{"formula": "Mo1 N2 Ta1", "sg": "P-6m2", "xc": "PET-OMAD-S (machine-learned potential)", "E_form [eV per atom]": -0.86}
{"formula": "scheelite-type KTcO4", "sg": "I41/a", "xc": "LAK", "remark": "doubtful: it includes the strain energy of another functional's geometry", "E_form [eV per atom]": -1.98, "lab value": "formation enthalpy = -1035.1 kJ/mol, or -1.788 eV/atom (298 K)"}